At the PET-OMAD-S (machine-learned potential) level, Li2GeMoN4 (space group I-4) (ε_biax = +2% in the (001) plane) (remark: without LO-TO splitting) shows a highest zone-center phonon of 904 cm-1.